Calculated properties

- [SiF2(OH)2](aq), tetrahedral, singlet: B3LYP-D4/C-PCM with no outer waters harmonic frequency of the highest-energy normal mode 3803 cm⁻¹
- titanium nitride (space group Fm-3m), interstitial Cl diffusion, at rest Cl takes a site of N and pushes that atom out: r2SCAN+rVV10 on rescaled r2SCAN geometries (remark: not checked against measurements; the small cell strains the interstitial, raising its energy; the small cell strains the saddle, raising its energy) 3D migration energy barrier Em without zero-point correction 2.79 eV, 3D diffusion barrier with r2SCAN zero-point correction 2.78 eV
- methylated a-SiO2 representing SiOCH, with surface densities of 2.8 nm⁻² for Si-CH3 and 1.4 nm⁻² for OH, tetrakis(dimethylamido)zirconium adsorbed, 1.45 nm² cell: transition-state theory on ωB97M-V//r2SCAN+rVV10 (remark: not checked against measurements; one patch of a glass that a learned potential made; the slab may have a lower form) Arrhenius activation energy of molecular desorption at 250 °C 1.24 eV, log10 of the rate coefficient for molecular desorption in s⁻¹ at 150 °C 7.5, log10 of the rate coefficient for molecular desorption in s⁻¹ at 250 °C 10.4, log10 of the rate coefficient for molecular desorption in s⁻¹ at 350 °C 12.3
- the gas-phase dissociation C2Cl4 → CCl2CCl + Cl, parent molecule: tetrachloroethylene: PBE0-D3(BJ)//ωB97X-D3(BJ) (remark: not checked against measurements) BDE at 0 K 3.77 eV
- HfO2(-111) (monoclinic, hydroxylated, terminal OH 2.3/nm², bridging OH 2.3/nm²), band of the rock of CH3 bonded to Si (mixed with the antisymmetric Si-C stretch of CH3 bonded to Si; the 3rd highest in wavenumber of 3 such; 3 modes per cell) at the reacting site after the step O-H* + SiMe3(NMe2) → O-SiMe3* + HNMe2, 1.3 nm² cell: rev-vdW-DF2 (remark: not checked against measurements; the product may have lower forms) IR intensity per cell from the dynamic dipole normal to the surface 0.4 km/mol
- amorphous multicomponent oxide with In, Ga and Zn cations in a mole ratio of 4:2:3, hydroxyl's O at interstitial H (charge +1): r2SCAN ΔSCF (remark: a learned potential made the glass; some sites aren't minima in HSE06; some sites include a lasting rearrangement of the glass) intersite spread in the chemical shift of the O 1s photoelectron binding energy (1σ, 23 sites) 0.35 eV
- amorphous WO3 with 4.1 OH per nm² (a model of tungsten's native oxide), reaction Mo(C6H6)2 → Mo(C6H6)* + C6H6, 1.46 nm² cell, gas at 10 Pa: transition-state theory on rev-vdW-DF2//r2SCAN+rVV10 (remark: this method missed its lab check on sticking probabilities; a lower path may exist; an electron probably moves on adsorption; an upper limit; from a constrained structure, not a true saddle; may be too low, as electrons probably enter the slab's coarsely sampled conduction band; one patch of a glass that a learned potential made; the adsorbed molecule is an ion; with estimated vibrations) Arrhenius activation energy of the surface reaction starting from the adsorbed state at 250 °C 1.07 eV, log10(k/s⁻¹) from the adsorbed state at 250 °C 2.1
- CH3CCH* on γ-TiAl(110) with Al termination: rev-vdW-DF2 (remark: this method missed its lab check on binding energies) harmonic-oscillator adsorption free energy at 10 Pa, 200 °C -1.18 eV, harmonic-oscillator adsorption free energy at 10 Pa, 300 °C -0.92 eV, harmonic-oscillator adsorption free energy at 10 Pa, 400 °C -0.65 eV
- bare β-Si3N4 (0001) surface, surface N atom (bonded to 2 Si, and to In of the adsorbate; 0.3 Å below the adsorbate-free surface's top heavy atom; one of 3 alike) beside reacted InMe3 (split into In (on N) and 3 × CH3 (on Si)), coverage 0.67 per nm²: r2SCAN ΔSCF on r2SCAN+rVV10 geometries (remark: its lab check passed, but had no case like this; the surface is metastable, as it has a lower form; other products may be lower) N 1s BE (vs. E_vac of the adsorbate-free surface, one-point calibration to experiment) 402.18 eV, N 1s core-level shift with respect to the substrate line -0.45 eV, N 1s XPS shift due to initial-state effects, measured from the substrate's own peak -0.10 eV, final-state (screening) contribution to the N 1s binding energy shift from the substrate line -0.35 eV
- sublimation Zn4(dmae)4(Me)4(s) → Zn4(dmae)4(Me)4(g), molecular crystal, space group P42/n, 2 formula units per primitive cell: r2SCAN-D4//rev-vdW-DF2 (remark: the same calculation in rev-vdW-DF2 missed its lab check on differences between like compounds) electronic energy change on sublimation (no vibrational terms) 139.5 kJ/mol, Δ_subH at 298 K 136.8 kJ/mol, van der Waals (D4) contribution to the static-lattice sublimation energy 95.3 kJ/mol
- zinc blende gallium phosphide, H in an interstitial position, in the lowest form on its migration path: r²SCAN (remark: not checked against measurements) relaxation volume for q = +1, EF at the VBM 11.7 Å³, Ω_rel for q = +1 with EF at the conduction-band minimum 8.7 Å³
- Sc/V co-substituted ZrO2 (monoclinic, P21/c) with cation fractions of 3.12% and 3.12%, respectively, stress-free, one quasi-random Zr30ScVO64 cell: r2SCAN+rVV10 theoretical density 5.723 g/cc, effective polar phonon frequency 341 cm⁻¹
- OH* + * → H* + O* on Co/Si-terminated CoSi(100), with * a surface site: optB88-vdW//rev-vdW-DF2 (remark: the same calculation in rev-vdW-DF2 missed its lab check) activation energy (Ea) relative to the adsorbed reactant state 1.20 eV
- aqueous cleavage of the Ti-N bond of Ti(OH)3-NHTi(OH)3 (a cluster model of the oxidised surface of a nitride of Ti) by HF2⁻ with NH4⁺, 3 further explicit waters, etchant at 1 mol/L, its parts already together, a path on which the metal first binds the new group: r2SCAN-D4/SMD//B3LYP-D4 (remark: this method missed its lab check; the change with temperature is unreliable; the metal has fewer neighbors than in many solids, so may react far more easily than its film; the metal may hold too few waters; ωB97M-V's barriers on metals are below measured ones; forms with a further bridge, which can be much lower, were left out) log₁₀(k_TST/s⁻¹) per bond (80 °C, [preassociated etchant] = 1 M) 9.5
- molybdenum phosphide (space group P-6m2), freestanding (10-10) thin film (t = 0.56 nm), 4 atomic layers, unlike faces with the top one P-terminated: PBEsol on rescaled r2SCAN geometries Fermi-level DOS per atom 0.564 states/(eV atom)
- zinc blende cadmium sulfide, Ge atom occupying a Cd lattice site: r²SCAN unpaired electron number in the q = +2 state 0.0, unpaired electron number in the q = +1 state 1, unpaired electron number in the q = 0 state 0.0
- amorphous Al2O3 surface with an OH density of 7.2 nm⁻², reaction O-[C3H9Si]* + MoOCl4 → O-MoCl4(O[C3H9Si])* at a full inhibitor layer of (dimethylamino)trimethylsilane (bound by SiMe3(NMe2) + H* → SiC3H9* + C2H7N; 2.7 per nm²), 1.11 nm² cell: HSE06-D3(BJ)//r2SCAN+rVV10 (remark: not checked against measurements; an unconfirmed saddle; one patch of a glass that a learned potential made; the slab has a lower form) ETS − E(separated reactants) 1.01 eV, activation barrier from the adsorbed state 1.88 eV
- +2 charged peroxide defect (self-trapped holes) in amorphous InGaZnO4 with a low density of 4.75 g cm⁻³, on atoms within a few Å of an O site at the top of the valence band, originally bonded to Zn at 1.85 Å, Zn at 1.91 Å, In at 2.08 Å: DD-PBE0 (remark: a learned potential made the glass; not checked against measurements, and a related check on crystals missed; one site in one model; includes a lasting rearrangement of the glass) Ec − ε(2+/0) 2.71 eV, ε(2+/0) − Ev 1.55 eV
- near-interface H_i at the Al0.25Ga0.75N(0001)/Al2O3 interface, 1.2 Å into the amorphous Al2O3 from interface 1, the Ga face, (0001), of Al0.25Ga0.75N against Al2O3, bonded to 1 O at charge +1, bonded to 1 Al at charge -1: HISS (remark: one site in one model; its depth differs with its charge; the same calculation in HSE06 missed its lab check) trap energy ET − EV for the +1/-1 transition, with respect to the Al0.25Ga0.75N valence band 3.85 eV
- amorphous Ga-Zn oxide (Ga:Zn = 5:1), O atom (bonded to 3 Ga; 3.42 Å from the defect) at an O vacancy holding two H (charge +2; as one H on metal and a hydroxyl; the missing O was bonded to 2 Ga and 2 Zn; nearest metals Ga at 1.8 Å, Zn at 2.2 Å, Ga at 2.3 Å, Zn at 2.5 Å and Ga at 3.2 Å): HSE06 on r2SCAN geometries (remark: such values missed their lab check; a learned potential made the glass) electric quadrupole coupling constant C_Q of the O-17 nucleus 6.25 MHz
- H-covered Ge(100)-(2×1) at 1 ML (one H per dimer atom), reaction Ge-H* + InMe3 → Ge-InMe2* + CH4 (ligand exchange on a hydrogen-ended surface), 1.28 nm² cell: ωB97M-V//r2SCAN+rVV10 (remark: not checked against measurements) activation energy from the adsorbed state 1.18 eV, saddle-point energy relative to the separated reactants 0.57 eV, reverse barrier from the adsorbed products 2.14 eV, ΔE‡_overall, largest rise from any state to a subsequent one, desorption step included 1.18 eV
- aqueous-phase conversion of [InCl2(H2O)4]⁺ to [InCl2(OH)(H2O)3] with release of H⁺: DLPNO-CCSD(T)/CBS//B3LYP-D4 plus ωB97M-V/SMD solvation with no outer waters and a literature proton hydration energy (remark: the same calculation in ωB97M-V/SMD missed its lab check; the method's mean absolute error on like measurements is 4.4 log units) pK_a at 25 °C 5.0
- gaseous CrO2Br⁺, singlet, cation of: bromodioxochromium: ωB97X-D3(BJ) (remark: a ground state's spin is unsure) ZPE 0.227 eV
- the reaction Ni(CO)3* → Ni(CO)2* + CO* on Si-terminated NiSi2(111): rev-vdW-DF2 (remark: the saddle has no imaginary mode on a rigid slab) dTS(Ni-C), breaking bond 2.64 Å, net adsorbate charge at the transition state from Bader analysis -0.50 e, ZPE(TS) − ZPE(reactant state) -0.02 eV
- 4-atom Ni cluster on CH3-terminated Si(111), with one CH3 per top-layer Si atom, lowest form found, unreacted with the surface: PBEsol (remark: the same calculation in r2SCAN+rVV10 missed its lab check; an atom lies within the surface; may include a change of the surface itself; includes the cost of raising sunken adatoms to the surface; the flat form isn't level) energy gain per atom on clustering of isolated adatoms (positive if clustering is favorable) -0.10 eV, single-atom removal energy, referenced to an isolated adatom on the surface -0.92 eV
- wurtzite AlN co-doped with Be on 4.17% of cation sites and O on 4.17% of anion sites, stress-free, one quasi-random Al46Be2N46O2 cell: r2SCAN+rVV10 volume/cation 20.56 Å³, ratio of lattice constants c/a 1.598, u_avg (wurtzite internal parameter) 0.3806
- an isolated pair of neutral Nb and Pt atoms, lowest electronic state found, spin-unrestricted: scalar-relativistic r2SCAN difference between the numbers of majority- and minority-spin electrons at 0.8 Å 3, difference between the numbers of majority- and minority-spin electrons at 0.9 Å 3, difference between the numbers of majority- and minority-spin electrons at 1 Å 3, difference between the numbers of majority- and minority-spin electrons at 1.1 Å 3, difference between the numbers of majority- and minority-spin electrons at 1.2 Å 3, difference between the numbers of majority- and minority-spin electrons at 1.3 Å 3
- 4H-silicon carbide, native C interstitial, net spin 1 μB at charge -1 and 0 μB at charge -2: HISS (remark: such values missed their lab check) Franck–Condon energy EFC in final charge state -1, from the ground-state geometry of initial charge state -2 0.56 eV, Huang–Rhys factor in charge state -1, starting from the geometry of charge state -2 9.7, effective phonon energy ħΩ in charge state -1, along the -1/-2 configuration coordinate 52 meV, Franck–Condon energy EFC in final charge state -2, from the ground-state geometry of initial charge state -1 0.50 eV, Huang–Rhys factor in charge state -2, starting from the geometry of charge state -1 7.9, effective phonon energy ħΩ in charge state -2, along the -1/-2 configuration coordinate 57 meV
- gas-phase reaction AuMe(SMe2) → AuMe + Me2S: PBE0-D3(BJ) (remark: this method missed its lab check) enthalpy of bond dissociation at 298 K 135.5 kJ/mol, reaction entropy change at 298 K, 1 bar 139 J/(mol K)
- bare tungsten(110), reaction [C4H4N]* + Mo(CO)6 → [C4H4N]Mo(CO)5* + CO at a full inhibitor layer of pyrrole (bound by pyrrole → C4H4N* + ½ H2; 4.7 per nm²), less one molecule per cell,, 1.48 nm² cell: optB88-vdW//r2SCAN+rVV10 (remark: not checked against measurements; from a constrained structure, not a true saddle) ETS − E(separated reactants) 2.55 eV, activation barrier from the adsorbed state 3.55 eV
- aqueous cleavage of the Si-N bond of Si(OH)2-NH in the ring Si(OH)2NH(SiH2NH) (a cluster model of silicon nitride) by F⁻, 3 further explicit waters, etchant at 1 mol/L, associative path: PBE0-D3(BJ)/SMD//B3LYP-D4 (remark: this method missed its lab check; ωB97M-V's Si-N barriers are far below those from measured etch rates) Gibbs free energy barrier at 25 °C (largest rise from the reactants or any preceding minimum) 37.8 kJ/mol, decadic logarithm of the Eyring–Polanyi rate per bond in s⁻¹ at 25 °C with etchant at 1 mol dm⁻³ 6.2
- AbbA BcA stacking configuration of the parallel HfS2-on-GaS bilayer, sites lettered from the bottom, anions in capitals, strained to a common lattice: r2SCAN+rVV10 (remark: not checked against measurements) valence band edge vs. the vacuum level above the top surface (at 0.20 of the way along Γ→K) -6.366 eV, fraction of the VBM probability density in layer 1 from the bottom 88 %, fraction of the VBM probability density in layer 2 from the bottom 12 %, energy of the conduction band bottom at M with the top-side vacuum level set to zero -5.164 eV, CBM weight on layer 1 from the bottom 1 %, CBM weight on layer 2 from the bottom 99 %